First-principles data

Compound; Space group; System; Functional; Remark; Result; lab value
PbCaSr₂O; P4/mmm, tetragonal; -; r2SCAN+rVV10; -; "crystal density 5.69 g/cm^3; cohesive energy per atom 4.12 eV/atom; total DOS at the Fermi energy 0.01 per eV per atom"; -
Fe₄VTi₃Sb₄; I4̄2m, tetragonal; -; r2SCAN; -; "largest atom-resolved magnetic moment 2.01 μB; magnetic polarization J 0.16 T; magnitude of the spin polarization at the Fermi level 92 %"; -
Al₂Fe₄TaSc; P4/mmm, tetragonal; double counting: fixed, bands: r2scan, kelvin: 600; r2SCAN+DMFT at 600 K with a fixed double counting, paramagnetic; -; "E_g (DMFT, paramagnetic) 0.0 eV; m*/m_DFT from DMFT 1.50; γ_DMFT per f.u. 46.5 mJ/(mol K²); largest long-lived local moment along one axis in paramagnetic DMFT 0.46 μB; largest equal-time local moment along one axis in DMFT 1.71 μB"; -
Fe₂AgNaS₄; Pc, monoclinic; -; r2SCAN; -; average volume per atom 23.2 Å3/atom; -
CuBS2; Pmc21; -; derived from r2SCAN and from AFQMC on cohesion (with the RPA's size correction); -; cohesive energy density (CED) by auxiliary-field QMC 0.309 eV/Å³; -
MoRh8; P-6m2; -; r2SCAN; -; "energy above the convex hull of competing phases 28 meV atom⁻¹; total DOS at the Fermi energy 1.19 per eV per atom"; -
Fe2Ni2Ir; P-4m2; -; r2SCAN; the magnetic order is undecided; total magnetic moment per atom 0.87 Bohr magnetons per atom; -
claudetite (As₂O₃); P2₁/c, monoclinic; -; HSE06+D3; -; E_f -1.19 eV/atom; formation enthalpy -312.8 kcal/mol for As4O6 (monoclinic, 298 K)
In₂ScKF₆; Fm3̄m, cubic; -; r2SCAN; -; total magnetic moment per atom 0.00 Bohr magnetons per atom; -
AlGa₂Fe; Pmn2₁, orthorhombic; -; r2SCAN; -; total magnetic moment per atom 0.00 Bohr magnetons per atom; -
Ba2Hg6Sc3CrRu4O24; R-3; -; r2SCAN+rVV10; -; "crystal density 8.45 g/cm^3; energy above the convex hull of competing phases 66 meV atom⁻¹; cohesive energy per atom 4.77 eV/atom"; -
Al₈Mn₅; I4̄3m, cubic; -; r2SCAN; -; theoretical E_g 0.00 eV; -
Be₁₃Mg₃N₁₁; P6₃/mmc, hexagonal; -; PBEsol; -; average volume per atom 7.3 Å3/atom; -
S; I222, orthorhombic; -; rev-vdW-DF2; -; theoretical direct gap E_g^dir 2.21 eV; -
Ta₂MgO₄; Pnnm, orthorhombic; non-spin-polarized; r2SCAN; -; average volume per atom 11.1 Å3/atom; -
Ti3Mn4Sb; Im-3m; double counting: fixed, bands: pbesol, kelvin: 600; PBEsol+DMFT at 600 K with a fixed double counting; -; DMFT magnetic-ion character of the band-edge states (lesser of the two edge values, 0 if there is no gap or a broad band defines it) 0.00 %; -
Zn₂Ru₄Mn₂Mo₂TiSb; I4/mmm, tetragonal; double counting: fixed, bands: pbesol, kelvin: 600; PBEsol+DMFT at 600 K with a fixed double counting, paramagnetic; -; "E_g (DMFT, paramagnetic) 0.0 eV; m*/m_DFT from DMFT 1.63; γ_DMFT per f.u. 18.6 mJ/(mol K²); largest long-lived local moment along one axis in paramagnetic DMFT 0.71 μB; largest equal-time local moment along one axis in DMFT 2.21 μB"; -
AlLiO₂; I4̄2d, tetragonal; -; r2SCAN; -; total magnetic moment per atom 0.00 Bohr magnetons per atom; -
NiCaN₂; C2/m, monoclinic; -; PET-OMat, harmonic, on a structure that the potential relaxed and DFT didn't; -; "MLIP-predicted lowest ω_opt(Γ) (< 0 if imaginary) 88 cm⁻¹; maximum phonon frequency at Γ from a machine-learned interatomic potential (no NAC) 1947 cm⁻¹; lowest vibrational wavenumber among modes that double the unit cell (machine-learned force field, negative when imaginary) 34 cm⁻¹; largest imaginary phonon frequency from a machine-learning potential (given as negative, 0 if none) 0 cm⁻¹; phonon ω_max (MLIP) 1947 cm⁻¹; MLIP-predicted mean phonon wavenumber 376 cm⁻¹"; -
Pd₃C₂; Immm, orthorhombic; -; r2SCAN; -; "crystal density 9.15 g/cm^3; energy above the convex hull of competing phases 882 meV atom⁻¹; cohesive energy per atom 4.62 eV/atom; total DOS at the Fermi energy 0.38 per eV per atom"; -
Zn₃Ba₃N₄; I4̄3m, cubic; -; r2SCAN; -; "crystal density 6.03 g/cm^3; energy above the convex hull of competing phases 307 meV atom⁻¹; cohesive energy per atom 3.21 eV/atom"; -
Zn₃BN₃; Pnma, orthorhombic; -; r2SCAN; -; total magnetic moment per atom 0.00 Bohr magnetons per atom; -
Zr₂Y₂O₂N₂I₃F; P3̄m1, trigonal; -; r2SCAN+rVV10; -; "shear elastic modulus 26 GPa; E-modulus 68 GPa"; -
Ga₃ScN₄; P3m1, trigonal; -; r2SCAN; -; "crystal density 5.65 g/cm^3; energy above the convex hull of competing phases 34 meV atom⁻¹; cohesive energy per atom 4.96 eV/atom; total DOS at the Fermi energy 0.06 per eV per atom"; -
V₄SiS₈; F4̄3m, cubic; -; r2SCAN; -; "crystal density 3.53 g/cm^3; energy above the convex hull of competing phases 32 meV atom⁻¹; cohesive energy per atom 4.71 eV/atom"; -
Mn11Pb2As6; P4mm; -; r2SCAN; -; "crystal density 7.07 g/cm^3; energy above the convex hull of competing phases 59 meV atom⁻¹; cohesive energy per atom 3.36 eV/atom; total DOS at the Fermi energy 0.36 per eV per atom"; -
Mn₅Sc₂; I4/mmm, tetragonal; -; r2SCAN; -; "largest atom-resolved magnetic moment 3.93 μB; magnetic polarization J 0.00 T; magnitude of the spin polarization at the Fermi level 0.00 %; lowest energy among non-FM spin configurations, referenced to FM -128 meV per magnetic atom"; -
SnZrS₃; Pnma, orthorhombic; -; DD-r2SCANH with spin-orbit coupling; -; lowest direct band-to-band transition energy minus band gap in DD-r2SCANH 0.00 eV; -
MnLaN₂; Pmmn, orthorhombic; -; r2SCAN; -; "shear elastic modulus 93 GPa; E-modulus 235 GPa"; -
Pt₂Y₂Te₅; C2/m, monoclinic; -; r2SCAN+rVV10; -; "crystal density 7.77 g/cm^3; energy above the convex hull of competing phases 139 meV atom⁻¹; cohesive energy per atom 4.69 eV/atom; total DOS at the Fermi energy 0.31 per eV per atom"; -
orthorhombic CoMnSi; Pnma, orthorhombic; double counting: fixed, bands: pbesol, kelvin: 600; PBEsol+DMFT at 600 K with a fixed double counting, paramagnetic; -; "E_g (DMFT, paramagnetic) 0.0 eV; long-lived local magnetic moment (DMFT) 2.95 μB; equal-time local moment from DMFT 3.23 μB"; -
NaVO2; R-3m; -; r2SCAN+U; -; bulk elastic modulus 127 GPa; -